Computed values

At the PBE level, the Lu-Pt-In compound LuPtIn (space group No. 189) shows a ρ of 12.62 g/cm³, an energy above the lowest-energy combination of other phases of -72 meV per atom, a cohesive energy per atom of 4.96 eV per atom and a DOS at the Fermi level of 0.72 per eV per atom.
At the r2SCAN level, Ti4Cu2Al3B10 (space group Cmmm) (no spin) shows a ρ of 4.70 g/cm³, a cohesive energy per atom of 5.94 eV per atom and a DOS at the Fermi level of 0.162 per eV per atom.
According to r2SCAN, the Hf-Nb-Os compound Hf3NbOs4 (space group No. 139) has a ρ of 17.21 g/cm³, an energy above the lowest-energy combination of other phases of 29 meV per atom, a cohesive energy per atom of 7.86 eV per atom and a DOS at the Fermi level of 0.25 per eV per atom.
At the r2SCAN+rVV10 level, orthorhombic LiMnO2 shows a ρ of 4.33 g/cm³, an energy above the lowest-energy combination of other phases of -29 meV per atom and a cohesive energy per atom of 4.93 eV per atom. In the lab, LiMnO2 (Pmmn) shows a density of 4.2 g/cm³ (orthorhombic).
At the r2SCAN level, NaTl2 (space group Fd-3m) shows a ρ of 7.61 g/cm³, an energy above the lowest-energy combination of other phases of 93 meV per atom, a cohesive energy per atom of 1.79 eV per atom and a DOS at the Fermi level of 0.38 per eV per atom.
At the r2SCAN level, TaV3B6C2 (space group No. 191) shows a ρ of 7.18 g/cm³, an energy above the lowest-energy combination of other phases of 260 meV per atom, a cohesive energy per atom of 6.63 eV per atom and a DOS at the Fermi level of 0.35 per eV per atom.
According to r2SCAN, the scandium titanium nitride ScTiN2 (space group No. 166) has a ρ of 4.87 g/cm³, an energy above the lowest-energy combination of other phases of -4 meV per atom and a cohesive energy per atom of 6.64 eV per atom.
At the r2SCAN+U level, the rubidium silver manganese iodide RbAgMnI4 (space group No. 82) shows a ρ of 4.17 g/cm³ and an energy above the lowest-energy combination of other phases of 15 meV per atom.
According to r2SCAN+rVV10, Bi2TeI (space group No. 166) has a ρ of 7.32 g/cm³, an energy above the lowest-energy combination of other phases of 20 meV per atom and a cohesive energy per atom of 2.55 eV per atom.
At the PBE level, the lanthanum copper palladium oxide LaCuPdO4 (space group No. 15) shows a ρ of 6.92 g/cm³, an energy above the lowest-energy combination of other phases of -14 meV per atom, a cohesive energy per atom of 5.04 eV per atom and a DOS at the Fermi level of 0.30 per eV per atom.
At the r2SCAN level, the thallium lutetium telluride TlLuTe2 (space group No. 166) shows a ρ of 7.79 g/cm³, an energy above the lowest-energy combination of other phases of -54 meV per atom and a cohesive energy per atom of 3.91 eV per atom. In experiments on TlLuTe2 (R-3m), the density is 7.73 g/cm³ (α-NaFeO2 type, X-ray density).
According to r2SCAN+U, Co2P3O10 (space group No. 4) has a ρ of 3.60 g/cm³ and an energy above the lowest-energy combination of other phases of 28 meV per atom.